First-principles data

slab model of the antipolar orthorhombic Pbca Hf0.5Zr0.5O2 (001) surface (free-standing, 6 cation layers), indexed on a 10.0 × 5.2 × 5.1 Å cell, Hf and Zr in alternate planes, bare, doped with 1 Ti for Hf per 53 Å² cell, dopants in the second cation layer | PBEsol on r2SCAN+rVV10 geometries (remark: not checked against measurements; includes a lasting rearrangement of the host) | solution energy E_sol referenced to rutile-phase TiO2 and monoclinic HfO2: 0.209 eV per Ti | vacuum-level offset of the doped film minus that of the undoped film (dopant-side face relative to the opposite face): 0.71 eV